First-principles data

CuRuO4 in Pnc2, no. 30
functional: r2SCAN
net moment: 0.0 μB/atom

BiCoO(PO4) in P21/c
functional: r²SCAN+U
net moment: 0.0 μB/atom

BaMg5Ge2 in Immm, no. 71
functional: r2SCAN
net moment: 0.0 μB/atom

Ti2NbZn in Fm-3m, no. 225
functional: r2SCAN
remark: the magnetic order is undecided
net moment: 0.0 μB/atom

Tb2NiSi in Amm2
functional: r2SCAN
remark: 4f moments left out
net moment: 0.0 μB/atom

Sn8Ge7VF48 in Fmmm, no. 69
functional: r²SCAN0
remark: the magnetic order is undecided
net moment: 0.0 μB/atom

Y3GaC in Pm-3m
functional: r²SCAN+rVV10
net moment: 0.0 μB/atom

Na3SrMnN3 in P-31m, no. 162
functional: r2SCAN
remark: the magnetic order is undecided
net moment: 0.1 μB/atom